First-principles data

According to HSE06 hybrid DFT, Fe4Pt4Pd2MnNi5 (P2/m) (remark: doubtful: it includes the strain energy of another functional's geometry) has an enthalpy of mixing ΔH_mix from the C2/m end members Fe2Pt2PdNi3 and Fe2Pt2PdMn3 of -18.50 meV/atom.